DFT-PBEsol run on Mg4HfGeO8 in F-43m finished: electron effective mass m* = 0.34 m0
HLE17 run on GeBi₂Se₄ in R-3m, No. 166 finished: electron effective mass m* = 0.21 m0
HSE12+SOC run on SrCa₅S₆ in C2/m, No. 12 (remark: doubtful) finished: electron effective mass m* = 0.40 m0
rMS-RPBEl run on Fr₂PbCl₄ in I4/mmm, No. 139 finished: electron effective mass m* = 0.37 m0